First-principles data

According to revPBE, h-BN (P63/mmc) (-2.4% uniaxial strain along [1-100]) (remark: doubtful: the cells may differ in a second way, such as a distortion that only some of them made, so their differences needn't come from the stated change) has a theoretical band-gap energy of 3.64 eV. In the lab, unstrained BN (h-BN, P63/mmc) shows a band gap of 5.97 eV (approximate).
At the DFT (PBE) level, AgCrS2 (R3m) (-1.5% uniaxial strain along [1-100]) shows a theoretical band-gap energy of 0.77 eV.
At the DFT (PBE) level, Sn2PbCaO6 (P4/mmm) shows a theoretical band-gap energy of 1.38 eV.
At the DFT-LDA level, AlNi4Ti (F-43m) (biaxial ε∥ = -2.4%, (001) plane) shows a theoretical band-gap energy of 0.00 eV.